Ga2AlP2As (space group P3m1), (11-20)-oriented surface, 3.9 Å film | PBEsol | mean NN distance 2.312 Å | film thickness measured between the outermost atomic centers 2.597 Å | minimum distance between any two atoms 2.285 Å
ZrSeTe (space group P3m1), sheet, 1 layer | PBE+D3(BJ) | mean NN distance 2.754 Å | distance between the outermost atomic planes 3.407 Å | a-axis length 3.828 Å
Pd3CuSn4 intermetallic (space group P-3m1), (10-10)-oriented surface, 3.6 Å film | PBE | mean NN distance 2.601 Å | film thickness measured between the outermost atomic centers 2.428 Å | minimum distance between any two atoms 2.582 Å
Cu2PdSn intermetallic (space group P2_1/m), (010)-oriented surface, 8.8 Å film | r2SCAN | mean NN distance 2.627 Å | film thickness measured between the outermost atomic centers 7.055 Å | minimum distance between any two atoms 2.564 Å
SnSeTe (space group P3m1), nanosheet, 4 layers | PBE+D3(BJ) | mean NN distance 2.842 Å | distance between the outermost atomic planes 21.32 Å | mean interlayer spacing ⟨d⟩ 5.977 Å
BaPb intermetallic (space group Cmcm), (010)-oriented surface, 19.4 Å film | PBE | mean NN distance 3.440 Å | film thickness measured between the outermost atomic centers 16.13 Å | minimum distance between any two atoms 3.173 Å
L12 FeNi3 (space group Pm-3m), (111)-oriented surface, 8.1 Å film | PBEsol | mean NN distance 2.413 Å | film thickness measured between the outermost atomic centers 5.974 Å | minimum distance between any two atoms 2.391 Å
Nb2MoCN2 (space group P-6m2), (11-20) surface, 5.9 Å film | PBE | mean NN distance 2.096 Å | film thickness measured between the outermost atomic centers 4.337 Å | minimum distance between any two atoms 2.005 Å
chalcopyrite zinc tin diarsenide, (110)-oriented surface, 10.3 Å film | r2SCAN | mean NN distance 2.491 Å | film thickness measured between the outermost atomic centers 8.890 Å | minimum distance between any two atoms 2.415 Å
GeSe2 (germanium(IV) selenide) (space group I-42d), (110)-oriented surface, 6.4 Å film | PBE | mean NN distance 2.318 Å | film thickness measured between the outermost atomic centers 6.789 Å | minimum distance between any two atoms 2.218 Å
Al3PAs2 (space group P3m1), (11-20)-oriented surface, 8.0 Å film | PBE | mean NN distance 2.403 Å | film thickness measured between the outermost atomic centers 6.591 Å | minimum distance between any two atoms 2.336 Å
ε-Ag3Sn (space group Pmmn), (100) surface, 12.2 Å film | PBE | mean NN distance 2.982 Å | film thickness measured between the outermost atomic centers 10.04 Å | minimum distance between any two atoms 2.956 Å
HfSTe (space group P3m1), nanosheet, 4 layers | PBE+D3(BJ) | mean NN distance 2.652 Å | distance between the outermost atomic planes 21.98 Å | mean interlayer spacing ⟨d⟩ 6.247 Å
ZrN (zirconium mononitride) (space group P6_3/mmc), (10-10)-oriented surface, 5.5 Å film | PBEsol | mean NN distance 2.188 Å | film thickness measured between the outermost atomic centers 4.045 Å | minimum distance between any two atoms 2.169 Å
NbW2Mo intermetallic (space group Cmm2), (010)-oriented surface, 9.0 Å film | PBEsol | mean NN distance 2.692 Å | film thickness measured between the outermost atomic centers 6.806 Å | minimum distance between any two atoms 2.655 Å
strontium cadmium arsenide SrCd2As2 (space group P-3m1), (0001)-oriented surface, 14.7 Å film | PBEsol | mean NN distance 2.756 Å | film thickness measured between the outermost atomic centers 12.31 Å | minimum distance between any two atoms 2.614 Å